2H-SiC (space group P63mc), +1.5% shear strain between [1-100] and [0001]; GFN1-xTB (tight binding); hole conductivity effective mass (directional harmonic mean) 1.052 m_e; strain energy 0.852 meV/atom; shearing stress (τ) 1.606 GPa; vs experimental value: unstrained SiC (phase not stated): hole mass 1 m_e (mean value)